At the CCSD(T)//ωB97X-D3(BJ) level, the gas-phase dissociative ionization e⁻ + InCl2(NMe3) → InCl(NMe3)⁺ + Cl + 2 e⁻ (remark: not checked against measurements) shows a thermochemical threshold energy at 0 K of 10.18 eV. At the r2SCAN-D4//ωB97X-D3(BJ) level, the gas-phase dissociative electron attachment e⁻ + LaCl2(OEt) → LaCl2⁻ + OEt (remark: not checked against measurements; a structure keeps a stray imaginary mode) shows a thermochemical threshold energy at 0 K of 3.53 eV. According to PBE0-D3(BJ)//ωB97X-D3(BJ), the gas-phase dissociative ionization e⁻ + BH(iPr)2 → BH(iPr)⁺ (rearranged) + iPr + 2 e⁻ (remark: not checked against measurements) has a thermochemical threshold energy at 0 K of 10.59 eV. According to CCSD(T)//ωB97X-D3(BJ), the gas-phase dissociative electron attachment e⁻ + BMe2(OSiMe3) → BMe2⁻ + OSiMe3 (remark: not checked against measurements) has a thermochemical threshold energy at 0 K of 6.34 eV. At the ωB97M-V//ωB97X-D3(BJ) level, the gas-phase dissociative electron attachment e⁻ + Sb(tBu)Cl2 → SbCl2 + tBu⁻ (remark: not checked against measurements) shows a thermochemical threshold energy at 0 K of 2.38 eV. According to CCSD(T)//ωB97X-D3(BJ), the gas-phase ion-pair dissociation e⁻ + SnCl3(NCO) → SnCl2(NCO)⁺ + Cl⁻ + e⁻ (remark: not checked against measurements) has a thermochemical threshold energy at 0 K of 8.70 eV. According to ωB97M-V//ωB97X-D3(BJ), the gas-phase dissociative electron attachment e⁻ + Ge(NH2)(dmamp) → Ge(dmamp)⁻ (rearranged) + NH2 (dmamp: 1-dimethylamino-2-methyl-2-propoxo) (remark: not checked against measurements) has a thermochemical threshold energy at 0 K of 3.39 eV. At the PBE0-D3(BJ)//ωB97X-D3(BJ) level, the gas-phase dissociative ionization e⁻ + Co(C2Me2)(CO)2(NO) → Co(C2Me2)(CO)(NO)⁺ + CO + 2 e⁻ (C2Me2: 2-butyne) (remark: not checked against measurements) shows a thermochemical threshold energy at 0 K of 7.80 eV. At the CCSD(T)//ωB97X-D3(BJ) level, the gas-phase dissociative electron attachment e⁻ + TeCl(OtBu) → TeCl⁻ + OtBu (remark: not checked against measurements) shows a thermochemical threshold energy at 0 K of 0.10 eV. At the r2SCAN-D4//ωB97X-D3(BJ) level, the gas-phase dissociative electron attachment e⁻ + Cu(Me-amd)2 → Cu(Me-amd) + Me-amd⁻ (Me-amd: N,N'-dimethylacetamidinato) (remark: not checked against measurements) shows a thermochemical threshold energy at 0 K of 1.50 eV. According to CCSD(T)//ωB97X-D3(BJ), the gas-phase ion-pair formation e⁻ + Sn(allyl)Cl3 → Sn(allyl)Cl2⁺ (rearranged) + Cl⁻ + e⁻ (remark: not checked against measurements) has a thermochemical threshold energy at 0 K of 7.34 eV. According to B2GP-PLYP-D3(BJ)//ωB97X-D3(BJ), the gas-phase dissociative ionization e⁻ + Si(NMe2)(OMe)3 → Si(OMe)3 + NMe2⁺ (rearranged) + 2 e⁻ (remark: not checked against measurements) has a thermochemical threshold energy at 0 K of 10.09 eV. At the r2SCAN-D4//ωB97X-D3(BJ) level, the gas-phase dissociative electron attachment e⁻ + LaCp2Br → LaCp2 + Br⁻ (remark: not checked against measurements) shows a thermochemical threshold energy at 0 K of 1.38 eV. At the ωB97M-V//ωB97X-D3(BJ) level, the gas-phase dissociative ionization e⁻ + TiCl3(hmds) → TiCl2(hmds) + Cl⁺ + 2 e⁻ (hmds: bis(trimethylsilyl)amido) (remark: not checked against measurements) shows a thermochemical threshold energy at 0 K of 16.74 eV. At the r2SCAN-D4//ωB97X-D3(BJ) level, the gas-phase dissociative ionization e⁻ + Hf(NMe2)3(OSiH3) → Hf(NMe2)3⁺ + SiH3O + 2 e⁻ (remark: not checked against measurements) shows a thermochemical threshold energy at 0 K of 11.21 eV. According to CCSD(T)//ωB97X-D3(BJ), the gas-phase dissociative ionization e⁻ + ZrCl4(NCMe) → ZrCl4⁺ + MeCN + 2 e⁻ (NCMe: acetonitrile) (remark: not checked against measurements) has a thermochemical threshold energy at 0 K of 12.12 eV. At the CCSD(T)//ωB97X-D3(BJ) level, the gas-phase dissociative electron attachment e⁻ + BH(iPr)2 → BH(iPr) + iPr⁻ (remark: not checked against measurements) shows a thermochemical threshold energy at 0 K of 4.40 eV. At the PBE0-D3(BJ)//ωB97X-D3(BJ) level, the gas-phase dissociative ionization e⁻ + HfMe(NMe2) → HfMe + NMe2⁺ (rearranged) + 2 e⁻ (remark: not checked against measurements; the spin-orbit correction may lower a closed shell slightly too much) shows a thermochemical threshold energy at 0 K of 9.78 eV. At the PBE0-D3(BJ)//ωB97X-D3(BJ) level, gas-phase dissociative electron ionization of the CoCl2–tetrahydrofuran adduct, e⁻ + CoCl2(thf) → CoCl(thf)⁺ + Cl + 2 e⁻ (thf: tetrahydrofuran) (remark: not checked against measurements) shows a thermochemical threshold energy at 0 K of 10.67 eV. According to B2GP-PLYP-D3(BJ)//ωB97X-D3(BJ), the gas-phase dissociative electron attachment e⁻ + Hf(vinyl)(NMe2)3 → Hf(vinyl)(NMe2)2 + NMe2⁻ (remark: not checked against measurements) has a thermochemical threshold energy at 0 K of 3.81 eV. According to PBE0-D3(BJ)//ωB97X-D3(BJ), dissociative electron attachment to gas-phase WOCl4(py) yielding O⁻ and WCl4(py) (py: pyridine) (remark: not checked against measurements) has a thermochemical threshold energy at 0 K of 4.26 eV. At the r2SCAN-D4//ωB97X-D3(BJ) level, the gas-phase dissociative electron attachment e⁻ + TeMe(NiPr2) → Te(NiPr2)⁻ + CH3 (remark: not checked against measurements) shows a thermochemical threshold energy at 0 K of 0.38 eV. At the B2GP-PLYP-D3(BJ)//ωB97X-D3(BJ) level, the gas-phase ion-pair formation e⁻ + AsH(NEt2)2 → AsH(NEt2)⁻ + NEt2⁺ (rearranged) + e⁻ (remark: not checked against measurements) shows a thermochemical threshold energy at 0 K of 6.43 eV. According to CCSD(T)//ωB97X-D3(BJ), the gas-phase dissociative electron attachment e⁻ + PMe2(SiMe3) → PMe2 + SiMe3⁻ (remark: not checked against measurements) has a thermochemical threshold energy at 0 K of 2.18 eV. According to r2SCAN-D4//ωB97X-D3(BJ), the gas-phase dissociative electron attachment e⁻ + La(OH)(OiPr)2 → La(OH)(OiPr) + OiPr⁻ (remark: not checked against measurements) has a thermochemical threshold energy at 0 K of 2.81 eV. According to B2GP-PLYP-D3(BJ)//ωB97X-D3(BJ), the gas-phase dissociative electron attachment e⁻ + Pd(MeCp)(allyl) → Pd(allyl)⁻ (rearranged) + MeCp (remark: not checked against measurements) has a thermochemical threshold energy at 0 K of 2.37 eV. According to PBE0-D3(BJ)//ωB97X-D3(BJ), the gas-phase dissociative ionization e⁻ + InCl2(iPr-amd) → InCl2⁺ + iPr-amd + 2 e⁻ (iPr-amd: N,N'-diisopropylacetamidinato) (remark: not checked against measurements) has a thermochemical threshold energy at 0 K of 11.67 eV. At the r2SCAN-D4//ωB97X-D3(BJ) level, the gas-phase reaction e + SnCl3(NiPr2) → NiPr2⁺ + SnCl3⁻ + e (ion-pair formation, rearranged cation) (remark: not checked against measurements) shows a thermochemical threshold energy at 0 K of 2.96 eV. At the ωB97M-V//ωB97X-D3(BJ) level, the gas-phase dissociative ionization e⁻ + P(NH2)(NHtBu)2 → P(NH2)(NHtBu) + NHtBu⁺ (rearranged) + 2 e⁻ (remark: not checked against measurements) shows a thermochemical threshold energy at 0 K of 8.19 eV. According to CCSD(T)//ωB97X-D3(BJ), the gas-phase dissociative ionization e⁻ + SiMe3(OtBu) → SiMe3 + OtBu⁺ (rearranged) + 2 e⁻ (remark: not checked against measurements) has a thermochemical threshold energy at 0 K of 11.08 eV. According to CCSD(T)//ωB97X-D3(BJ), the gas-phase dissociative electron attachment e⁻ + Ni(EtCp)H → NiH⁻ + EtCp (remark: not checked against measurements; a ground state's spin is unsure) has a thermochemical threshold energy at 0 K of 2.72 eV. At the CCSD(T)//ωB97X-D3(BJ) level, the gas-phase dissociative electron attachment e⁻ + Zr(MeCp)(OMe) → Zr(OMe) + MeCp⁻ (remark: not checked against measurements) shows a thermochemical threshold energy at 0 K of 2.76 eV.